Computed values

rutile GeO2 [P42/mnm], substitutional molybdenum on the germanium site (Mo_Ge), charge 0, spin 1, about D2h symmetry, nucleus: Ge with 6 O at 1.86 to 1.91 Å, 3.47 Å from the atom with the most spin, mean of 4 alike by PBEsol on HSE06 geometries (remark: the isotropic part lacks core polarization) → isotropic ⁷³Ge hyperfine coupling a -11.2 MHz, axial ⁷³Ge hyperfine coupling b (A∥ = a + 2b) -0.26 MHz
α-Ge, substitutional mercury (Hg_Ge), at the measured lattice, charge 0, spin 1, about C3v symmetry, nucleus: Ge with 4 Ge at 2.44 to 2.45 Å, 6.24 Å from the atom with the most spin, mean of 3 alike by PBEsol on HSE06 geometries (remark: the ground state is unsure; probably depends on the cell's size; sensitive to the k-mesh; the isotropic part lacks core polarization) → isotropic ⁷³Ge hyperfine coupling a -1.27 MHz, axial ⁷³Ge hyperfine coupling b (A∥ = a + 2b) -0.55 MHz